{"compound": "stack of orthorhombic Hf0.5Zr0.5O2 between TiN(111) electrodes", "system": "the stack's interface 1", "method": "r²SCAN", "remark": "one small model of the interface; the same calculation in HSE06 failed its lab check on electron barriers", "hole barrier from the Fermi level to the oxide's VBM [eV]": 3.97}
{"compound": "Mo(110)/a-Al₂O₃/Mo(110) MIM stack with an additional O areal density of 6.2 nm⁻²", "system": "the stack's interface 1", "method": "HSE06", "remark": "one small model of the interface; this method failed its lab check on electron barriers", "hole barrier from the Fermi level to the oxide's VBM [eV]": 3.65}
{"compound": "stack of monoclinic HfO2(010) between TiN(001) electrodes with 3.7 more O per nm²", "system": "the stack's interface 1", "method": "GGA-PBEsol", "remark": "one small model of the interface; the same calculation in HSE06 failed its lab check on electron barriers", "hole barrier from the Fermi level to the oxide's VBM [eV]": 2.50}
{"compound": "stack of monoclinic HfO2(010) between W(110) electrodes", "system": "the stack's interface 1", "method": "HSE06", "remark": "one small model of the interface; this method failed its lab check on electron barriers", "hole barrier from the Fermi level to the oxide's VBM [eV]": 4.25}
{"compound": "a-SiO₂ dielectric layer contacted on both sides by Pt(111)", "system": "the stack's interface 1", "method": "LAK", "remark": "one small model of the interface; run without spin; the same calculation in HSE06 failed its lab check on electron barriers", "hole barrier from the Fermi level to the oxide's VBM [eV]": 3.02}
{"compound": "amorphous Al₂O₃ film with TaN(001) top and bottom electrodes", "system": "the stack's interface 1", "method": "HSE06", "remark": "one small model of the interface; this method failed its lab check on electron barriers", "hole barrier from the Fermi level to the oxide's VBM [eV]": 4.77}